DFT results

rev-vdW-DF2 predicts that interstitial N in the Ir(111) subsurface (the most weakly bound atom of an adsorbed layer of 10.3 N atoms/nm² (6 per cell), with the others left on the surface, most stable site 2.15 to 4.3 Å deep) has a max. host atom displacement (combined effect of all N in the cell) of 0.45 Å and a total strain energy of the substrate in the simulation cell, arising from all its N atoms of 3.05 eV.
HSE06-D3(BJ)//r²SCAN+rVV10 predicts that the reaction Si2H6(g) + H* → SiH3* + SiH4(g) (exchange with a surface group; the molecule's Si atom gives one of its own H atoms to the leaving group, and takes the surface's) at a surface Si atom on H-covered Si(001)-2×1, strained by +1.5% in its plane (2.44 nm² cell) (remark: not checked against measurements) has an energy barrier measured from the adsorbed state of 1.89 eV, a transition-state energy relative to the separated reactants of 1.35 eV, a reverse barrier height with respect to an intermediate of 1.96 eV and a max(E_j − E_i) over all states i and later states j of the reaction path, including the desorbed state of 1.89 eV.